[HSE06 on r2SCAN geometries] MgZnO2 (Pmc2₁) with 6.25% Mo substitution for Zn (1.3×10²¹ cm⁻³), ordered alloy, periodic array of neutral dopants, at the undoped r2SCAN lattice, site symmetry 1, no spin-orbit coupling (remark: not checked against measurements; another form is close in energy, and other methods may prefer it): calculated mean energy of the second-lowest majority-spin Mo d gap level relative to the VBM = 3.27 eV, calculated bottom of the second-lowest majority-spin Mo d level in the gap (above the valence band edge) = 3.18 eV, calculated top of the second-lowest majority-spin Mo d level in the gap (above the valence band edge) = 3.40 eV, filling of the second-lowest in-gap Mo d level (majority spin) = 100 %, share on Mo of the second-lowest majority-spin Mo d level in the gap = 66 %